Simulation summary

Task: estimate the transition-state theory on r²SCAN+rVV10 result for bis(cyclopentadienyl)dihydridomolybdenum adsorbed on Cu (111), bare (lateral cell area 0.88 nm², under 10 Pa of gas).
Answer: lg θeq for molecular adsorption at 250 °C, with no reactions considered -0.2

Task: estimate the transition-state theory on r²SCAN+rVV10 result for MoCl5 adsorbed on a full inhibitor layer of aniline (bound by aniline + OH* → C6H6N* + H2O; 3.9 per nm²) on amorphous Ta2O5 with 4.7 OH per nm² (1.27 nm² cell, gas at 10 Pa) (remark: not checked against measurements; its electronic state is in doubt; one patch of a glass that a learned potential made; the adsorbed precursor is ionized, so this holds only at about one per cell; the slab has a lower form; with estimated vibrations).
Answer: lg θeq for molecular adsorption at 400 °C, with no reactions considered -6.4

Task: estimate the transition-state theory on optB88-vdW//r²SCAN+rVV10 result for methoxo(methyl)bis(methylcyclopentadienyl)hafnium adsorbed on a full inhibitor layer of 3-hexyne (bound by hexyne → C6H9* + ½ H2; 3.4 per nm²), less one molecule per cell, on bare W(110) (1.48 nm² cell, gas at 10 Pa) (remark: not checked against measurements; with estimated vibrations).
Answer: lg θeq for molecular adsorption at 250 °C, with no reactions considered -4.6

Q: What does transition-state theory on rev-vdW-DF2//r²SCAN+rVV10 give for MoO2Cl2 adsorbed on a full inhibitor layer of ethanol (bound by EtOH → C2H5O* + ½ H2; 4.2 per nm²) on bare Pt(111) (1.67 nm² cell, gas at 10 Pa) (remark: not checked against measurements; the reference layer relaxed to a lower form; with estimated vibrations)?
A: The lg θeq for molecular adsorption at 400 °C, with no reactions considered is -11.1.

Q: What does transition-state theory on rev-vdW-DF2//r²SCAN+rVV10 give for MoCl5 adsorbed on a full inhibitor layer of butylphosphonic acid (bound by BuPO3H2 → PC4H10O3* + ½ H2; 5.7 per nm²) on Ru (0001), bare (lateral cell area 1.57 nm², under 10 Pa of gas) (remark: not checked against measurements; each molecule is taken to wait as the bound ion; the adsorbed precursor is ionized, so this holds only at about one per cell; the reference layer relaxed to a lower form; with estimated vibrations)?
A: The lg θeq for molecular adsorption at 400 °C, with no reactions considered is -2.0.

Q: What does transition-state theory on optB88-vdW//r²SCAN+rVV10 give for W(CO)6 adsorbed on a full inhibitor layer of (dimethylamino)trimethylsilane (bound by SiMe3(NMe2) + H* → SiC3H9* + C2H7N; 2.8 per nm²), less one molecule per cell, on amorphous SiO2 surface bearing 4.1 OH groups per nm² (lateral cell area 1.45 nm², under 10 Pa of gas) (remark: not checked against measurements; one patch of a glass that a learned potential made; the slab has a lower form; with estimated vibrations)?
A: The lg θeq for molecular adsorption at 250 °C, with no reactions considered is -5.8.

Task: estimate the transition-state theory on r²SCAN+rVV10 result for tetraisopropoxohafnium adsorbed on amorphous Si3N4 with 4.3 NH2 and 4.3 NH per nm² (2.33 nm² cell, gas at 10 Pa) (remark: not checked against measurements; one patch of a glass that a learned potential made; the slab has a lower form).
Answer: lg θeq for molecular adsorption at 250 °C, with no reactions considered -0.5

Task: estimate the transition-state theory on optB88-vdW//r²SCAN+rVV10 result for MoCl5 adsorbed on a full inhibitor layer of pyrrole (bound by pyrrole → C4H4N* + ½ H2; 3.9 per nm²), less one molecule per cell, on clean (100) surface of TiN (lateral cell area 1.78 nm², under 10 Pa of gas) (remark: not checked against measurements; with estimated vibrations).
Answer: lg θeq for molecular adsorption at 400 °C, with no reactions considered 0.0

Q: What does transition-state theory on rev-vdW-DF2//r²SCAN+rVV10 give for bis(ethylcyclopentadienyl)ruthenium adsorbed on a full inhibitor layer of acetic acid (bound by AcOH + OH* → C2H3O2* + H2O; 4.5 per nm²), less one molecule per cell, on hydroxylated monoclinic ZrO2(-111), with 4.5 bridging OH per nm² (1.33 nm² cell, gas at 10 Pa) (remark: not checked against measurements; with estimated vibrations)?
A: The lg θeq for molecular adsorption at 250 °C, with no reactions considered is -6.5.

Q: What does transition-state theory on rev-vdW-DF2//r²SCAN+rVV10 give for tris(dimethylamino)(methyl)silane adsorbed on amorphous HfO2 with 6.7 OH per nm² (1.19 nm² cell, gas at 10 Pa) (remark: not checked against measurements; one patch of a glass that a learned potential made)?
A: The lg θeq for molecular adsorption at 250 °C, with no reactions considered is -6.5.

Q: What does transition-state theory on rev-vdW-DF2//r²SCAN+rVV10 give for HfCl4 adsorbed on a full inhibitor layer of aniline (bound by aniline → C6H6N* + ½ H2; 2.6 per nm²), less one molecule per cell, on Mo (110), bare (lateral cell area 1.54 nm², under 10 Pa of gas) (remark: not checked against measurements; with estimated vibrations)?
A: The lg θeq for molecular adsorption at 250 °C, with no reactions considered is 0.0.

Q: What does transition-state theory on HSE06-D3(BJ)//r²SCAN+rVV10 give for H2 adsorbed on a full inhibitor layer of isopropanol (bound by iPrOH + OH* → C3H7O* + H2O; 3.6 per nm²) on amorphous Al2O3 with 7.2 OH per nm² (1.11 nm² cell, gas at 10 Pa) (remark: r2SCAN+rVV10 missed its lab check on layers' densities and losses; one patch of a glass that a learned potential made; the slab has a lower form)?
A: The lg θeq for molecular adsorption at 250 °C, with no reactions considered is -8.8.

Task: estimate the transition-state theory on rev-vdW-DF2//r²SCAN+rVV10 result for GeH4 adsorbed on hydrogen-terminated silicon (110) surface with one H atom on each topmost Si (lateral cell area 1.25 nm², under 10 Pa of gas) (remark: not checked against measurements).
Answer: lg θeq for molecular adsorption at 250 °C, with no reactions considered -8.8

Task: estimate the transition-state theory on r²SCAN+rVV10 result for MoOCl4 adsorbed on amorphous TiO2 surface bearing 4.1 OH groups per nm² (lateral cell area 1.46 nm², under 10 Pa of gas) (remark: not checked against measurements; one patch of a glass that a learned potential made).
Answer: lg θeq for molecular adsorption at 250 °C, with no reactions considered -2.8

Q: What does transition-state theory on r²SCAN+rVV10 give for HfI4 adsorbed on amorphous MoO3 with 4.1 OH/nm² (model of the native oxide on Mo) (lateral cell area 1.46 nm², under 10 Pa of gas) (remark: not checked against measurements; includes a rearrangement of the surface; one patch of a glass that a learned potential made)?
A: The lg θeq for molecular adsorption at 250 °C, with no reactions considered is -0.3.

Task: estimate the transition-state theory on rev-vdW-DF2//r²SCAN+rVV10 result for SiH2Cl2 adsorbed on Ge(100)-(2×1):H with one H per dimer atom (lateral cell area 1.28 nm², under 10 Pa of gas) (remark: not checked against measurements).
Answer: lg θeq for molecular adsorption at 250 °C, with no reactions considered -9.9

Task: estimate the transition-state theory on optB88-vdW//r²SCAN+rVV10 result for tricarbonyl(trimethylenemethane)ruthenium adsorbed on a full inhibitor layer of (dimethylamino)trimethylsilane (bound by SiMe3(NMe2) + H* → SiC3H9* + C2H7N; 2.8 per nm²), less one molecule per cell, on model native oxide of Cu: Cu2O(100), bridging OH coverage 5.6 per nm² (lateral cell area 1.43 nm², under 10 Pa of gas) (remark: not checked against measurements; with estimated vibrations).
Answer: lg θeq for molecular adsorption at 250 °C, with no reactions considered -5.9